Simulation summary

Zr3BeP2 in Pnma, #62 | DFT-r2SCAN | elongation of the equilibrium morphology: 1.04 | Wulff shape flatness: 1.05 | percentage of total facet area from the dominant form in the equilibrium morphology: 30 % | mean specific surface energy of the Wulff polyhedron: 1.83 J/m2 | formation energy of a 5 nm nanoparticle: -0.956 eV per atom | Wulff shape sphericity Ψ: 0.95
IrPSe in P2_13, #198 | DFT-r2SCAN | mass density: 10.13 g/cc | energy above the convex hull of competing phases: 18 meV per atom | cohesion energy: 5.09 eV per atom [experiment: density = 10.3 g/cm³ (pyrite type, 298 K, ordered, X-ray density)]
FeCu3Al6 in P3m1, #156 | DFT-r2SCAN | minimum swap energy ΔE_swap over pairs of unlike atoms: -0.34 eV
Ag2CdGeTeSe3 in P1, #1 | r2SCAN+rVV10 | mass density: 5.91 g/cc | energy above the convex hull of competing phases: 30 meV per atom | cohesion energy: 3.09 eV per atom
La2InTe in Cmcm, #63 | DFT-r2SCAN | mass density: 6.38 g/cc | energy above the convex hull of competing phases: 7 meV per atom | cohesion energy: 4.39 eV per atom | density of states at the Fermi level: 0.61 per eV per atom
Re2Al(001) in I4/mmm, #139 | RPBE | work function φ: 4.0 eV
YRhZn2 in Cmcm, #63 | DFT-r2SCAN | magnetization M: 0.0 μB/atom
TiPt7(111) in Fm-3m, #225, slab: large | RPBE | RPBE adsorption energy of H: -0.41 eV | energy of adsorption of OH (GGA-RPBE): -0.81 eV | E_ads(H) − E_ads(OH) (RPBE): 0.40 eV